Calculated properties

* quartz (SiO2) [P3_221], O-site N neighboring a H interstitial, charge +1, C1 symmetry, atom: the defect's H, with 1 N as neighbours: r2SCAN d(H···O) in N–H···O (nearest facing acceptor) 2.33 Å, N···O distance to the nearest acceptor that the N–H bond points toward 3.26 Å, θ(N-H...O) to the closest acceptor in front of the N-H bond 150 degrees